DFT results

Formula, Space group, Method, Result
Ra2InRuO6, Fm-3m, r2SCAN, largest spin moment within a sphere 1.56 μB
RbUBr6, R-3, r2SCAN+rVV10, largest spin moment within a sphere 1.20 μB
La2CoGe2, C2/m, r2SCAN, largest spin moment within a sphere 1.52 μB
NaCoHP2O7, P1, r2SCAN+U, largest spin moment within a sphere 2.64 μB
Nb2Mo8Mn, C2/m, r2SCAN, largest spin moment within a sphere 3.18 μB
Cs2BaNpO5, Immm, r2SCAN+U, largest spin moment within a sphere 1.04 μB
Sc2MgCo2, Immm, r2SCAN, largest spin moment within a sphere 1.05 μB
VCr2Pt8, Immm, r2SCAN, largest spin moment within a sphere 2.99 μB
Ni2RuRh2, P-3m1, r2SCAN, largest spin moment within a sphere 0.85 μB
Sr3CrSn2O9, C2/m, r2SCAN+U, largest spin moment within a sphere 1.68 μB
D022 VPd3, -, r2SCAN, largest spin moment within a sphere 1.61 μB
α-MnGa2S4, -, r2SCAN, largest spin moment within a sphere 4.36 μB
V4MnFe, C2/m, r2SCAN, largest spin moment within a sphere 2.15 μB
NaAlVF6, P-31c, r2SCAN+U, largest spin moment within a sphere 2.28 μB
La2MnZnN, P4/mmm, r2SCAN, largest spin moment within a sphere 2.92 μB
Y2CoAl3, P6_3/mmc, r2SCAN, largest spin moment within a sphere 1.35 μB; best other order less best altermagnet -36 meV per magnetic atom
Ti3AuGa2, P4/mmm, r2SCAN, largest spin moment within a sphere 0.52 μB
Y2Sc6O, I4/mmm, r2SCAN, largest spin moment within a sphere 0.28 μB
Fe3Pt12Zn, P4/mmm, r2SCAN, largest spin moment within a sphere 3.59 μB
Zr2NbGa2, P4/mbm, r2SCAN, largest spin moment within a sphere 0.67 μB
Rb3Mo2Br9, P63/mmc, r2SCAN+U+rVV10, largest spin moment within a sphere 2.22 μB; best other order less best altermagnet -3.8 meV per magnetic atom
breathing pyrochlore LiGaCr4O8, -, r2SCAN+U, largest spin moment within a sphere 2.39 μB; best other order less best altermagnet -1.8 meV per magnetic atom
Sr2RhRuO8, P1, r2SCAN, largest spin moment within a sphere 0.84 μB
BaYNiTe3, C2/m, r2SCAN+rVV10, largest spin moment within a sphere 0.83 μB